Simulation summary

## Sr2ScO3Cl [P4/nmm], uniaxial strain ∥ [110]: -1.5%
r²SCANh results
computed band gap: 5.38 eV